With HSE06+SOC, we obtain for mobile electrons in La3AgGeS7 [P63] a Seebeck coefficient (1e+18 cm⁻³ doping, 300 K) of -546 uV/K, a Seebeck coefficient (1e+19 cm⁻³ doping, 300 K) of -348 uV/K, a Seebeck coefficient (1e+20 cm⁻³ doping, 300 K) of -160 uV/K and a Seebeck coefficient (1e+21 cm⁻³ doping, 300 K) of -24 uV/K.

With DFT (r2SCAN), we obtain for the Cu 2p core level of Ti3Cu3O [Fd-3m] (reference: copper, in space group 225) an EB referred to the Fermi level of 932.93 eV, a core-level shift (CLS) of 0.23 eV, an initial-state shift of 0.57 eV and a final-state contribution to the core-level shift of -0.33 eV.

With r2SCAN+U, we obtain for LiBaMnO3 [Cmcm] an RMS atomic displacement (Li, a axis, 298 K) of 0.119 Å, an rms displacement of Li along the b axis at 298 K of 0.098 Å, a Li c-axis RMS displacement at 298 K of 0.122 Å, an RMS atomic displacement (Ba, a axis, 298 K) of 0.088 Å, an rms displacement of Ba along the b axis at 298 K of 0.100 Å and a Ba c-axis RMS displacement at 298 K of 0.099 Å.

Calculations on K3V(O2)4 [I-42m] with DFT (r2SCAN) yield a static relative permittivity of 9.4.

With r2SCAN+U, we obtain for YCrTiO5 [Pbam] (at 600 kelvin) a 50% quantile of the κL-weighted phonon frequency distribution for a 100 nm grain size of 87 1/cm and a 90% quantile of the κL-weighted phonon frequency distribution for a 100 nm grain size of 393 1/cm.

Calculations on BaSr4S5 [Immm] (at 300 kelvin) with r2SCAN+rVV10 yield a phonon thermal conductivity along the a axis of 7.3 W m⁻¹ K⁻¹, a κph ∥ b of 7.1 W m⁻¹ K⁻¹ and a c-axis lattice thermal conductivity of 5.4 W m⁻¹ K⁻¹.

Calculations on Fe2Al3Si [Fd-3m] with DFT (r2SCAN) yield an average volume per atom of 12.9 Å³/atom.

Calculations on mobile electrons in Be2GeSiAs4 [I-4] with HSE06+SOC yield a highest power factor normalised by the relaxation time at room temperature with a Seebeck coefficient of magnitude no less than 100 microvolts per K of 2.2 ×10¹⁰ W/(m K² s) and a highest power factor normalised by the relaxation time at 600 K with a Seebeck coefficient of magnitude no less than 100 microvolts per K of 6.9 ×10¹⁰ W/(m K² s).

With HSE06+SOC, we obtain for valence-band holes in wurtzite ZnS a Seebeck coefficient (1e+21 cm⁻³ doping, 600 K) of 114 uV/K.

Calculations on BaCaO2 [Pnma] (at 300 K) with DFT (r2SCAN) yield an upper cut-off frequency enclosing 50% of the integrated spectral thermal conductivity κ(ω) of 54 1/cm and an upper cut-off frequency enclosing 90% of the integrated spectral thermal conductivity κ(ω) of 244 1/cm.

Calculations on mobile electrons in RbZn2(BO3)Cl2 [R32] with r2SCAN+SOC yield a peak relaxation-time-normalized power factor at room temperature of 2.9 ×10¹⁰ W/(m K² s), a peak relaxation-time-normalized power factor at 600 K of 7.9 ×10¹⁰ W/(m K² s) and a peak relaxation-time-normalized power factor at 900 K of 14 ×10¹⁰ W/(m K² s).

Calculations on valence-band holes in BaCdPF [P4/nmm] with HSE06+SOC yield a Seebeck coefficient (1e+18 cm⁻³ doping, 600 K) of 663 uV/K, a Seebeck coefficient (1e+19 cm⁻³ doping, 600 K) of 465 uV/K, a Seebeck coefficient (1e+20 cm⁻³ doping, 600 K) of 269 uV/K and a Seebeck coefficient (1e+21 cm⁻³ doping, 600 K) of 83 uV/K.

With r2SCAN+SOC, we obtain for mobile electrons in K2SrBe2F8 [R-3m] a Seebeck coefficient (1e+18 cm⁻³ doping, 900 K) of -564 uV/K, a Seebeck coefficient (1e+19 cm⁻³ doping, 900 K) of -367 uV/K and a Seebeck coefficient (1e+20 cm⁻³ doping, 900 K) of -180 uV/K.

With r2SCAN+rVV10, we obtain for Sr6P3N [R-3] (at 600 kelvin) a 50% quantile of the κL-weighted phonon frequency distribution for a 100 nm grain size of 38 1/cm and a 90% quantile of the κL-weighted phonon frequency distribution for a 100 nm grain size of 97 1/cm.

With DFT (r2SCAN), we obtain for SrMg2Al2N4 [Cm] a static relative permittivity of 13.8.

Calculations on mobile electrons in AgAsSeO6 [P312] with HSE06+SOC yield a Seebeck coefficient (1e+18 cm⁻³ doping, 600 K) of -466 uV/K, a Seebeck coefficient (1e+19 cm⁻³ doping, 600 K) of -271 uV/K and a Seebeck coefficient (1e+20 cm⁻³ doping, 600 K) of -105 uV/K.

Calculations on holes in CuAlTeS [Cc] with r2SCAN+SOC yield a Seebeck coefficient (1e+18 cm⁻³ doping, 900 K) of 688 uV/K, a Seebeck coefficient (1e+19 cm⁻³ doping, 900 K) of 491 uV/K, a Seebeck coefficient (1e+20 cm⁻³ doping, 900 K) of 304 uV/K and a Seebeck coefficient (1e+21 cm⁻³ doping, 900 K) of 163 uV/K.

Calculations on Ag2NiF4 [Pbam] with r2SCAN+U and HSE06 yield a frequency of the strongest IR mode of 372 1/cm, an absolute infrared intensity of the most intense band of 304 km/mol, a total integrated IR intensity of 1259 km/mol and a wavenumber of the highest-lying longitudinal polar phonon of 464 1/cm.

Calculations on NaYP2S6 [P-1] with DFT (r2SCAN) yield a constant-volume temperature coefficient of the bandgap at room temperature of -0.95 meV/K, an electron-phonon zero-point renormalization of the band gap (fixed lattice) of -245 meV and a constant-volume vibrational band-gap renormalisation at room temperature of -433 meV.

With PBEsol+SOC, we obtain for SrHgSn [P63mc] a (1/ρ)(dρ/dT) at room temperature of 0.34 % per K, a resistivity ρ at T = 77 K of 16 micro-ohm cm, a lowest 8 nm nanowire resistivity among the three axes at room temperature of 140 micro-ohm cm, a 300 K current-weighted mean free path of conduction electrons of 16 nm, a Drude lifetime τD at room temperature of 25 fs and an electronic thermal conductivity LσT at room temperature (Wiedemann–Franz) of 10 W m⁻¹ K⁻¹.

With DFT (r2SCAN), we obtain for Zr9Mo4Fe [P63/mmc] (remark: without LO-TO splitting) a highest optical phonon frequency at Γ of 242 1/cm.

With DFT (r2SCAN), we obtain for CaP4O11 [P21/c] a phonon free energy Fph(50 K) of 99 meV atom⁻¹, a phonon free energy Fph(100 K) of 98 meV atom⁻¹, a phonon free energy Fph(200 K) of 90 meV atom⁻¹, a phonon free energy Fph(298 K) of 75 meV atom⁻¹, a phonon free energy Fph(600 K) of 2 meV atom⁻¹ and a phonon free energy Fph(1000 K) of -145 meV atom⁻¹.

Calculations on Sr2GeO4 [Pna21] with DFT (r2SCAN) (remark: without LO-TO splitting) yield a highest optical phonon frequency at Γ of 806 1/cm.

With HSE06+SOC, we obtain for SrSn3Se4 [Pm] a 600 K intrinsic carrier concentration of 7.8e+15 cm⁻³ and a 900 K intrinsic carrier concentration of 2.6e+17 cm⁻³.